DFT results

When CsLaRh4Ge4 in P4/mmm is calculated with r2SCAN, the formation energy is -0.71 eV/atom.
When Ni₄KH₂Se₂ in Cmmm, no. 65 is calculated with PBE, the formation energy is -0.31 eV/atom.
When intermetallic ZrW₂ in Fd3̄m, no. 227 is calculated with r2SCAN, the formation energy is -0.14 eV/atom.
We ran r2SCAN on Ni2IrZn2 in C2/m and found that its formation energy is -0.12 eV/atom.
When K₂SiP₂ in Ibam, no. 72 is calculated with r2SCAN+rVV10, the formation energy is -0.61 eV/atom.
When CsAs4O6Cl in P6/mmm is calculated with HSE06+D3, the formation energy is -1.40 eV/atom.
We ran r2SCAN on intermetallic WIr₂ in C2/m, no. 12 and found that its formation energy is -0.30 eV/atom.
When PbSe₃ (lead selenide) in I4/mcm, no. 140 is calculated with r2SCAN+rVV10, the formation energy is -0.21 eV/atom.
We ran r2SCAN+rVV10 on IrCuAs₄ (iridium copper arsenide) in P2/m, no. 10 and found that its formation energy is -0.20 eV/atom.
When L12 TiAl3 in Pm-3m is calculated with r2SCAN, the formation energy is -0.41 eV/atom. Experiment gives TiAl3 (I4/mmm) a formation enthalpy of -34 kcal/mol.
When Lu5Pd4 in I4/mmm is calculated with r2SCAN, the formation energy is -0.82 eV/atom.
We ran r2SCAN on RbLiIn₂O₄ (rubidium lithium indium oxide) in R3̄m, no. 166 and found that its formation energy is -1.82 eV/atom.